First-principles data

Within r2SCAN+rVV10//rev-vdW-DF2, Ru(cyclo[C(CHCH3)CHCHCHCH])(dmpd) adsorbed on Ru(0001) (dmpd: 2,4-dimethylpentadienyl) (remark: the same calculation in rev-vdW-DF2 missed its lab check) is found to have a formation energy E_f with respect to solid ruthenium and gaseous CH₄ and H₂ of 11.57 eV. Within DD-PBE0, fluorine substituting for oxygen in amorphous indium gallium zinc oxide (In:Ga:Zn = 3:1:2) (mean over sites, Fermi level at the conduction band minimum, against ½F₂ and ½O₂) (remark: a learned potential made the glass; not checked against measurements; some sites trap no further electrons; some of its traps are shallow in r2SCAN, and may ionise in a larger cell) is found to have a charged-state formation energy (q = -1) of 0.33 eV. Within HSE06 (relaxed in HSE06), hydrogen interstitial defect in a-In-Zn-O, In/Zn = 1/3 (averaged over sites, Fermi level at EC, chemical potential from ½H₂) (remark: a learned potential made the glass; not checked against measurements; some of its traps are shallow in r2SCAN, and may ionise in a larger cell) is found to have a charged-state formation energy (q = -1) of 1.10 eV and an energy of formation at charge -1, taking only the hydride form for charge -1 of 1.33 eV. Within rev-vdW-DF2, CH₂C_ads on platinum (111) (remark: this method missed its lab check) is found to have a formation energy ΔEf with respect to gaseous CH₄ and H₂ of 1.59 eV. CH₃C(O)CHC(CH₂)O/IrSi(011), Si-terminated, axes b < a < c was studied in rev-vdW-DF2 (remark: this method missed its lab check), where its formation energy (gas-phase references: CH₄, H₂O, H₂) equals 3.51 eV. an interstitial O2 molecule in amorphous In-Ga-Zn oxide (In:Ga:Zn = 3:2:1) (at a site beside a void where it rests at charge 0 as a triplet O2 molecule, with O bonded to no metal, and O bonded to no metal, Fermi level at the conduction band minimum, against O2 gas) was studied in HSE06 (relaxed in HSE06) (remark: a learned potential made the glass; not checked against measurements, and a related check on crystals missed; without dispersion; one site in one model), where its charged-state formation energy (q = 0) equals 1.36 eV, its charged-state formation energy (q = -1) equals 0.71 eV and its charged-state formation energy (q = -2) equals 0.69 eV. chlorine incorporated in place of oxygen in a low-density amorphous InGaZnO₄ network (mass density 5.53 g/cm³) (at an O site with original bond lengths of 1.81 and 1.90 Å (Ga–O) and 2.14 Å (In–O), EF at the CBM, relative to ½Cl₂ and ½O₂) was studied in HSE06 (remark: a learned potential made the glass; not checked against measurements; one site in one model), where its charged-state formation energy (q = +1) equals 1.63 eV. Within r2SCAN, an N vacancy near the interface of Si₃N₄ on the polar faces of Al₀.₂₅Ga₀.₇₅N (interface 2 between Al₀.₂₅Ga₀.₇₅N (N face, (000-1)) and amorphous Si₃N₄, 4.0 Å into the Si₃N₄, 3 Si nearest neighbours, EF at VBM (Al₀.₂₅Ga₀.₇₅N), with respect to N₂ molecules) (remark: one site in one model; not checked against measurements) is found to have a ΔHf (q = +2) of -1.32 eV, a ΔHf (q = +1) of -0.36 eV and a ΔHf (q = 0) of 2.91 eV. Within r2SCAN, nitrogen substituting for oxygen in amorphous indium gallium zinc oxide (In:Ga:Zn = 1:4:1) (n-type limit (EF at the CBM), ½N₂ and ½O₂ reservoirs, O site with pre-defect bonds Zn–O 1.96 and 1.98 Å, Ga–O 2.02 Å, In–O 2.17 Å) (remark: a learned potential made the glass; not checked against measurements, and a related check on crystals missed; one site in one model; includes a lasting rearrangement of the glass) is found to have a charged-state formation energy (q = +1) of 5.31 eV. Within HISS, N on O's site in amorphous Ga-Zn oxide (Ga:Zn = 1:1) (at an O site originally bonded to Ga at 1.84 Å, Ga at 1.89 Å, Zn at 1.91 Å, Fermi level at the conduction band minimum, against ½N2 and ½O2) (remark: a learned potential made the glass; not checked against measurements, and a related check on crystals missed; one site in one model) is found to have a charged-state formation energy (q = +1) of 6.45 eV and a charged-state formation energy (q = -1) of 2.91 eV. SiHCl2 adsorbed on Si-terminated NbSi2(10-12) was studied in RPBE//rev-vdW-DF2 (remark: the same calculation in rev-vdW-DF2 missed its lab check), where its formation energy (gas-phase references: HCl, SiH₄, H₂) equals -1.56 eV. Within HISS, Ga_Al point defect close to the interface of amorphous Al₂O₃ on amorphous InGaZn₄O₇ (2.0 Å into the amorphous Al2O3 from interface 1, at a site bonded to 4 O, Fermi level at the VBM of amorphous InGaZn4O7, against α-Ga and fcc Al) (remark: one site in one model; a hybrid's energy for a metal is a doubtful reference; not checked against measurements) is found to have a ΔHf (q = 0) of 3.05 eV. interstitial F in a non-crystalline In-Ga-Zn mixed oxide (In:Ga:Zn = 1:3:6 by moles of metal) (fluoride site at q = -1, F–Zn bond lengths 2.00, 2.14 and 2.30 Å, EF at the CBM, referenced to ½F₂) was studied in HSE06 (remark: a learned potential made the glass; not checked against measurements; one site in one model), where its charged-state formation energy (q = -1) equals -3.49 eV. CH₃C(CH₂)NC(CH₃)N on Al/Ni-terminated NiAl(110) was studied in optB88-vdW//rev-vdW-DF2 (remark: the same calculation in rev-vdW-DF2 missed its lab check), where its formation energy (gas-phase references: CH₄, NH₃, H₂) equals 4.56 eV. Within HSE06 (relaxed in HSE06), a substitutional nitrogen impurity (N_O) in an amorphous oxide of In and Ga in the atomic ratio 3:1 (fourfold O site in the pristine host with Ga at 1.91 Å and In at 2.20, 2.21 and 2.33 Å, EF = EC, ½N₂ and ½O₂ as references) (remark: a learned potential made the glass; not checked against measurements, and a related check on crystals missed; one site in one model) is found to have a charged-state formation energy (q = +1) of 5.03 eV, a charged-state formation energy (q = 0) of 4.97 eV and a charged-state formation energy (q = -1) of 3.65 eV. atomic N adsorbed on Al/Rh-terminated RhAl(110) was studied in rev-vdW-DF2 (remark: this method missed its lab check), where its formation energy ΔEf with respect to gaseous NH₃ and H₂ equals 0.89 eV.